Computed values

We ran r2SCAN+U, with independent particles on monoclinic Ge2 Mn5 O20 Ti3 in P2/m (gap: own, wavelength: 248, period: 100, width: 30, height: 150) and found that its real part of the film's complex refractive index at 248 nm is 2.05 and its film extinction coefficient at 248 nm is 1.82.
We ran r2SCAN with the gap of G0W0@r2SCAN, with independent particles on BiAuO2 in P21/m (gap: G0W0, wavelength: 248, period: 100, width: 30, height: 150) and found that its real part of the film's complex refractive index at 248 nm is 2.93 and its film extinction coefficient at 248 nm is 1.42.
When tetragonal Ag2 Be1 Se4 Si1 in I-4 (gap: HSE06, wavelength: 248, period: 100, width: 30, height: 150) is calculated with r2SCAN with the gap of HSE06, with independent particles, the real part of the film's complex refractive index at 248 nm is 3.00 and the film extinction coefficient at 248 nm is 1.45.
We ran r2SCAN with the gap of HSE06, with independent particles on orthorhombic N4 Nb2 O1 Zr1 in Cmc2_1 (gap: HSE06, wavelength: 248, period: 100, width: 30, height: 150) and found that its real part of the film's complex refractive index at 248 nm is 2.80 and its film extinction coefficient at 248 nm is 1.69.
When tetragonal titanium vanadium oxide TiV2O6 in P4_2/m (gap: HSE06, wavelength: 248, period: 100, width: 30, height: 150) is calculated with r2SCAN+U with the gap of HSE06, with independent particles, the real part of the film's complex refractive index at 248 nm is 3.14 and the film extinction coefficient at 248 nm is 1.19.